Calculated properties

optB88-vdW//r²SCAN+rVV10 gives the reaction Hf(OiPr)4 → C12H27HfO4* + H* (by C-H scission; Hf(OiPr)4 = tetraisopropoxohafnium) on pristine Pt(111) (in-plane cell area 1.67 nm²) (remark: not checked against measurements; its electronic state is in doubt) a reaction energy before product desorption, relative to the separated reactants, with the surface annealed of -2.67 eV.
transition-state theory on optB88-vdW//r²SCAN+rVV10 predicts that the reaction Mo(CO)6 → Mo(CO)5* + CO on HfO2(-111) (monoclinic, chlorinated, terminal Cl 2.3/nm², bridging Cl 6.9/nm²) (A = 1.31 nm², P = 10 Pa) (remark: not checked against measurements; includes the strain of a crowded layer) has an Arrhenius activation energy for product desorption into the gas phase at 250 °C of 0.12 eV and a log10 k_des (k_des in s⁻¹) for the gaseous product at 250 °C of 12.4.